Calculated properties

C₈H₂₀N₂O₉ [C2/c, no. 15] by r2SCAN+rVV10 shifted to the HSE06 gap -> refractive index at long wavelengths 1.52, electronic permittivity 2.31, refractive index at 589 nm 1.53, birefringence at long wavelengths 0.169, birefringence at 589 nm 0.179, Abbe number 61
MgCrTiS₄ [Imma, no. 74] by HSE06 -> calculated band gap 1.38 eV
Bi₂CuPaS₆ [R3, no. 146] by r2SCAN+rVV10 -> electron density of states mass 18 m_e, effective density of conduction states at 300 K 1.9e+21 per cm³, distance to the next conduction band 0.07 eV, hole mass 2.3 m_e, hole density of states mass 7.8 m_e, effective density of valence states at 300 K 5.5e+20 per cm³
V₃RuIr₆ [P2₁/m, no. 11] by r²SCAN -> net spin moment (with spin-orbit coupling) 1.30 μB per formula unit
Cs₂AgCuF₆ [I4/mmm, no. 139] by r2SCAN+U -> calculated least direct gap 0.27 eV
Ba2IrO4 [I4/mmm] by r²SCAN -> hydrostatic bulk modulus 124 GPa
TlAgSnF₆ [P312, no. 149] by r²SCAN -> shear modulus 4.9 GPa, Young's modulus 13.9 GPa, Poisson ratio 0.41, density 5.24 g/cm³, hydrostatic bulk modulus 18.7 GPa, universal anisotropy index 7.4
Ag₄TeSe₂ [P1, no. 1] by r²SCAN -> electron density of states mass 0.41 m_e, effective density of conduction states at 300 K 6.6e+18 per cm³, distance to the next conduction band 0.24 eV, hole mass 0.94 m_e, hole density of states mass 2.3 m_e, effective density of valence states at 300 K 8.7e+19 per cm³
InSb₂Te [C2/m, no. 12] by r2SCAN+rVV10 -> formation energy -0.13 eV/atom
Ba6RhIn2 [P21/c] by r²SCAN -> shear modulus 7.1 GPa, Young's modulus 18.3 GPa, Poisson ratio 0.29, density 4.58 g/cm³, hydrostatic bulk modulus 14.0 GPa, universal anisotropy index 0.89
CrGeNbO6 [P42nm] by r2SCAN+U -> mean Bader charge (Cr) 1.93 e, mean Bader charge (Ge) 2.58 e, mean Bader charge (Nb) 2.92 e, mean Bader charge (O) -1.24 e
Ag₂MgScF₇ [Imm2, no. 44] by r²SCAN -> electron mass (along a) 0.60 m_e, electron mass (along b) 0.62 m_e, electron mass (along c) 0.63 m_e
MgAg₈ [I4/mmm, no. 139] by r²SCAN -> mean Bader basin volume (Mg) 6.2 Å³, mean Bader basin volume (Ag) 18.8 Å³
YbAgBi [P6₃mc, no. 186] by r2SCAN+rVV10 -> states at the Fermi level 0.18 per eV per atom
ordered In₀.₂₅Ga₀.₇₅N [P3m1, no. 156] by r²SCAN -> electron density of states mass 0.14 m_e, effective density of conduction states at 300 K 1.3e+18 per cm³, distance to the next conduction band 2.36 eV, hole mass 1.6 m_e, hole density of states mass 3.3 m_e, effective density of valence states at 300 K 1.5e+20 per cm³
Cu₂HgSiSe₄ [I4̄2m, no. 121] by HSE06 -> calculated band gap 0.93 eV